DFT results

Formula; Space group; System; Theory; Remark; Result
Sc4InN5; C2/m; (100) surface, 9.2 Å film; PBEsol; -; "mean distance to the nearest neighbour 2.074 Å; distance between the film's outermost nuclei 7.913 Å; shortest distance between two atoms 2.000 Å"
HfSn3Se8; #10; -; PBE+D3(BJ); -; mean spacing of the layers 6.030 Å
FeCoB2(010); #26; thickness t = 7.8 Å; PBEsol; -; "density of states within about 0.2 eV of the Fermi level 0.780 states/eV per atom; spin polarisation near the Fermi level -27.15 %; largest spin moment on one atom 1.977 μB"
CdSnTe3; #160; vanadium on the Sn site, on 1 of 7 sublattice sites; PBE; -; substitution energy -0.2 eV
BiSb3Se2Te4; #8; neutral Sb-site vacancy (site 3 of 3), 30-atom host supercell, chemical potentials taken from the elemental phases; PBE+D3; doubtful: it includes the strain energy of another functional's geometry; formation energy 2.0 eV
2H-WS2; P63/mmc; sheet, 3 layers; rev-vdW-DF2; -; cleavage energy 0.4 J/m²
Ga2AlP3; #156; Zn on the Ga site (site 3 of 4), on 1 of 12 sublattice sites; PBEsol; -; "lattice constant a 3.854 Å; lattice constant c 18.83 Å; mean distance from the doped site to its 4 nearest neighbours 2.342 Å; change in volume per atom -0.261 %"
ordered LuSi2Ta0.5Nb0.5O8; #115; -; MACE-MPA-0 (machine-learned potential); -; volume 11 Å³ per atom